Q: What does DFT (r2SCAN) give for Dy₅Se₇ (C2/m)?
A: The phonon-limited resistivity at 300 K along the most conductive direction (r2SCAN) is 41.19 μΩ-cm.

Q: What does DFT (r2SCAN) give for Zr₃YN₄ (Cmmm)?
A: The phonon-limited resistivity at 300 K along the most conductive direction (r2SCAN) is 17.21 μΩ-cm, the resistivity anisotropy ρ_max/ρ_min (r2SCAN) is 1.05, the electron-phonon resistivity at 77 K in the Ziman approximation is 1.54 μΩ-cm, the phonon-limited (1/ρ)(dρ/dT) at T = 300 K from r2SCAN is 0.434 % per K, the r2SCAN Drude scattering time τ at 300 K is 6.0 fs and the r2SCAN plasma frequency is 6.81 eV.

Q: What does DFT (r2SCAN) give for Ti2AlSi3 (Amm2)?
A: The phonon-limited resistivity at 300 K along the most conductive direction (r2SCAN) is 12.99 μΩ-cm.

Q: What does DFT (r2SCAN) give for TaTiN (P4/nmm)?
A: The phonon-limited resistivity at 300 K along the most conductive direction (r2SCAN) is 26.97 μΩ-cm, the resistivity anisotropy ρ_max/ρ_min (r2SCAN) is 2.21, the ρph(77 K) from Ziman's formula with r2SCAN is 4.14 μΩ-cm, the phonon-limited (1/ρ)(dρ/dT) at T = 300 K from r2SCAN is 0.414 % per K, the r2SCAN Drude scattering time τ at 300 K is 10.8 fs and the r2SCAN plasma frequency is 3.70 eV.

Task: estimate the DFT (r2SCAN) result for ZnY₅Te₄ (I4/m).
Answer: phonon-limited resistivity at 300 K along the most conductive direction (r2SCAN) 47.16 μΩ-cm

Task: estimate the DFT (r2SCAN) result for Pt₄Ho (Imma).
Answer: phonon-limited resistivity at 300 K along the most conductive direction (r2SCAN) 14.22 μΩ-cm

Q: What does DFT (r2SCAN) give for Zr₃GeO (Cmcm)?
A: The phonon-limited resistivity at 300 K along the most conductive direction (r2SCAN) is 29.34 μΩ-cm.

Q: What does DFT (r2SCAN) give for Ir₃Pr₂Si₅ (Ibam)?
A: The phonon-limited resistivity at 300 K along the most conductive direction (r2SCAN) is 63.48 μΩ-cm.

Q: What does DFT (r2SCAN) give for Au₆Sr₂Ge₃ (R3̄c)?
A: The phonon-limited resistivity at 300 K along the most conductive direction (r2SCAN) is 80.25 μΩ-cm, the resistivity anisotropy ρ_max/ρ_min (r2SCAN) is 1.41, the ρph(77 K) from Ziman's formula with r2SCAN is 23.02 μΩ-cm, the phonon-limited (1/ρ)(dρ/dT) at T = 300 K from r2SCAN is 0.339 % per K, the r2SCAN Drude scattering time τ at 300 K is 4.2 fs and the r2SCAN plasma frequency is 3.42 eV.

Q: What does DFT (r2SCAN) give for Hf5TaC6 (C2/m)?
A: The phonon-limited resistivity at 300 K along the most conductive direction (r2SCAN) is 13.68 μΩ-cm.

Task: estimate the DFT (r2SCAN) result for Sr5In3 (I4/mcm).
Answer: phonon-limited resistivity at 300 K along the most conductive direction (r2SCAN) 85.63 μΩ-cm

Task: estimate the DFT (r2SCAN) result for Mo₂Ta₂C₃ (C2/m).
Answer: phonon-limited resistivity at 300 K along the most conductive direction (r2SCAN) 42.06 μΩ-cm

Task: estimate the DFT (r2SCAN) result for rock-salt NdSe.
Answer: phonon-limited resistivity at 300 K along the most conductive direction (r2SCAN) 30.73 μΩ-cm

Task: estimate the DFT (r2SCAN) result for GaRu₃Ge₂ (P3̄m1).
Answer: phonon-limited resistivity at 300 K along the most conductive direction (r2SCAN) 8.49 μΩ-cm, resistivity anisotropy ρ_max/ρ_min (r2SCAN) 1.15, ρph(77 K) from Ziman's formula with r2SCAN 1.68 μΩ-cm, phonon-limited (1/ρ)(dρ/dT) at T = 300 K from r2SCAN 0.352 % per K, r2SCAN Drude scattering time τ at 300 K 12.6 fs and r2SCAN plasma frequency 6.61 eV

Q: What does DFT (r2SCAN) give for AlZr₂N MAX phase?
A: The phonon-limited resistivity at 300 K along the most conductive direction (r2SCAN) is 22.50 μΩ-cm.

Q: What does DFT (r2SCAN) give for Ti₄BN₂ (Cmcm)?
A: The phonon-limited resistivity at 300 K along the most conductive direction (r2SCAN) is 29.02 μΩ-cm.

Q: What does DFT (r2SCAN) give for Ir₃Y₂Si (R3̄m)?
A: The phonon-limited resistivity at 300 K along the most conductive direction (r2SCAN) is 23.07 μΩ-cm.

Task: estimate the DFT (r2SCAN) result for Zr₅Sb₃N (P6₃/mcm).
Answer: phonon-limited resistivity at 300 K along the most conductive direction (r2SCAN) 78.62 μΩ-cm

Task: estimate the DFT (r2SCAN) result for Cu₂Se₃ (Pmma).
Answer: phonon-limited resistivity at 300 K along the most conductive direction (r2SCAN) 53.09 μΩ-cm

Task: estimate the DFT (r2SCAN) result for Ga₈Ag₃Mg₃ (Immm).
Answer: phonon-limited resistivity at 300 K along the most conductive direction (r2SCAN) 13.89 μΩ-cm

Task: estimate the DFT (r2SCAN) result for Zn₃Rh₄Sb (I4/mmm).
Answer: phonon-limited resistivity at 300 K along the most conductive direction (r2SCAN) 4.66 μΩ-cm, resistivity anisotropy ρ_max/ρ_min (r2SCAN) 1.02, ρph(77 K) from Ziman's formula with r2SCAN 0.75 μΩ-cm, phonon-limited (1/ρ)(dρ/dT) at T = 300 K from r2SCAN 0.359 % per K, r2SCAN Drude scattering time τ at 300 K 49.7 fs and r2SCAN plasma frequency 4.58 eV

Q: What does DFT (r2SCAN) give for Ru₂MgSb (Fm3̄m)?
A: The phonon-limited resistivity at 300 K along the most conductive direction (r2SCAN) is 4.35 μΩ-cm, the resistivity anisotropy ρ_max/ρ_min (r2SCAN) is 1.00, the ρph(77 K) from Ziman's formula with r2SCAN is 0.60 μΩ-cm, the phonon-limited (1/ρ)(dρ/dT) at T = 300 K from r2SCAN is 0.369 % per K, the r2SCAN Drude scattering time τ at 300 K is 34.0 fs and the r2SCAN plasma frequency is 5.75 eV.

Task: estimate the DFT (r2SCAN) result for V3GaC (Cmcm).
Answer: phonon-limited resistivity at 300 K along the most conductive direction (r2SCAN) 59.23 μΩ-cm, resistivity anisotropy ρ_max/ρ_min (r2SCAN) 2.04, ρph(77 K) from Ziman's formula with r2SCAN 8.25 μΩ-cm, phonon-limited (1/ρ)(dρ/dT) at T = 300 K from r2SCAN 0.393 % per K, r2SCAN Drude scattering time τ at 300 K 9.2 fs and r2SCAN plasma frequency 2.72 eV

Task: estimate the DFT (r2SCAN) result for PdLi₂H₂ (I4/mmm).
Answer: phonon-limited resistivity at 300 K along the most conductive direction (r2SCAN) 7.35 μΩ-cm, resistivity anisotropy ρ_max/ρ_min (r2SCAN) 18.38, ρph(77 K) from Ziman's formula with r2SCAN 0.78 μΩ-cm, phonon-limited (1/ρ)(dρ/dT) at T = 300 K 0.560 % per K, r2SCAN Drude scattering time τ at 300 K 43.1 fs and r2SCAN plasma frequency 3.25 eV

Q: What does DFT (r2SCAN) give for Sc₅CS₄ (I4/m)?
A: The phonon-limited resistivity at 300 K along the most conductive direction (r2SCAN) is 22.45 μΩ-cm.

Task: estimate the DFT (r2SCAN) result for ZrHf₂C₃ (P3̄m1).
Answer: phonon-limited resistivity at 300 K along the most conductive direction (r2SCAN) 14.41 μΩ-cm

Task: estimate the DFT (r2SCAN) result for Pt₆TbCa (P4/mmm).
Answer: phonon-limited resistivity at 300 K along the most conductive direction (r2SCAN) 16.54 μΩ-cm, resistivity anisotropy ρ_max/ρ_min (r2SCAN) 1.09, ρph(77 K) from Ziman's formula with r2SCAN 3.47 μΩ-cm, phonon-limited (1/ρ)(dρ/dT) at T = 300 K from r2SCAN 0.345 % per K, Drude transport lifetime τtr at T = 300 K 9.9 fs and r2SCAN plasma frequency 5.40 eV

Task: estimate the DFT (r2SCAN) result for MgSc₂O (P6₃/mmc).
Answer: phonon-limited resistivity at 300 K along the most conductive direction (r2SCAN) 19.57 μΩ-cm, resistivity anisotropy ρ_max/ρ_min (r2SCAN) 5.82, ρph(77 K) from Ziman's formula with r2SCAN 2.61 μΩ-cm, phonon-limited (1/ρ)(dρ/dT) at T = 300 K from r2SCAN 0.399 % per K, r2SCAN Drude scattering time τ at 300 K 14.3 fs and r2SCAN plasma frequency 3.55 eV

Task: estimate the DFT (r2SCAN) result for CuNi₃TbB (P6/mmm).
Answer: phonon-limited resistivity at 300 K along the most conductive direction (r2SCAN) 11.71 μΩ-cm

Task: estimate the DFT (r2SCAN) result for Mo₇Ti (P4/mmm).
Answer: phonon-limited resistivity at 300 K along the most conductive direction (r2SCAN) 6.46 μΩ-cm, resistivity anisotropy ρ_max/ρ_min (r2SCAN) 1.05, ρph(77 K) from Ziman's formula with r2SCAN 0.65 μΩ-cm, phonon-limited (1/ρ)(dρ/dT) at T = 300 K from r2SCAN 0.388 % per K, r2SCAN Drude scattering time τ at 300 K 16.3 fs and r2SCAN plasma frequency 6.76 eV

Task: estimate the DFT (r2SCAN) result for La3PbC (Pm-3m).
Answer: phonon-limited resistivity at 300 K along the most conductive direction (r2SCAN) 98.22 μΩ-cm

Task: estimate the DFT (r2SCAN) result for Nb₂Ta₄C₅ (C2/m).
Answer: phonon-limited resistivity at 300 K along the most conductive direction (r2SCAN) 29.39 μΩ-cm